diamond cubic Si (space group Fd-3m), Ir_i, charge 0, spin 1/2, about Cs symmetry, nucleus: Si with 4 Si at 2.33 to 2.37 Å, 2.33 Å from the atom with the most spin by HSE06 (remark: the isotropic part lacks core polarization) → ²⁹Si A-tensor principal component of least magnitude 9.34 MHz, ²⁹Si principal hyperfine coupling constant (intermediate in magnitude) 9.45 MHz, largest-magnitude principal component of A(²⁹Si) 10.9 MHz
4H-SiC (space group P63mc), F on C's site next to a vacancy of Si, 4H polytype, charge +1, spin 1, on the hexagonal site of Si and the quasi-cubic site of C, about Cs symmetry, nucleus: Si with 4 C at 1.83 to 1.90 Å, 1.83 Å from the atom with the most spin, mean of 2 alike, the higher in isotropic coupling's size of 2 such by HSE06 (remark: the isotropic part lacks core polarization) → ²⁹Si A-tensor principal component of least magnitude 10.3 MHz, ²⁹Si principal hyperfine coupling constant (intermediate in magnitude) 11.4 MHz, largest-magnitude principal component of A(²⁹Si) 12.1 MHz
β-Si3N4, Ge_Si–O_i complex, charge -1, spin 1/2, about C1 symmetry, nucleus: Si with 1 O at 1.76 Å and 4 N at 1.77 to 1.90 Å, 1.76 Å from the atom with the most spin by HSE06 (remark: this charge is never the stable one; the isotropic part lacks core polarization) → ²⁹Si A-tensor principal component of least magnitude 28.0 MHz, ²⁹Si principal hyperfine coupling constant (intermediate in magnitude) 29.5 MHz, largest-magnitude principal component of A(²⁹Si) 29.9 MHz
α-quartz SiO2 (space group P3221), N on O's site next to interstitial F, charge -1, spin 1/2, about C1 symmetry, nucleus: Si with 3 O at 1.62 to 1.63 Å and 1 N at 1.69 Å, 1.69 Å from the atom with the most spin by HSE06 (remark: the isotropic part lacks core polarization) → ²⁹Si A-tensor principal component of least magnitude 25.4 MHz, ²⁹Si principal hyperfine coupling constant (intermediate in magnitude) 33.5 MHz, largest-magnitude principal component of A(²⁹Si) 35.3 MHz